VRuCrPt [Pmmm] by DFT (PBEsol) => volume 13.1 Å³ per atom